| crystal | space group | method | mean Zr-site bond distance (CN = 6) [angstrom] |
|---|---|---|---|
| Zr3PtS2Se6 | P2/m | HSE06+D3 | 2.661 |
| ordered ZrSSe₀.₅Te₀.₅ | Cm | r2SCAN+rVV10 | 2.685 |
| TaZrC2 | C2/m | r2SCAN | 2.327 |
| ordered VZrS₂.₅Se₁.₅ | Pm | rev-vdW-DF2 | 2.590 |
| Ti2ZrMoC4 | C2/m | r2SCAN | 2.270 |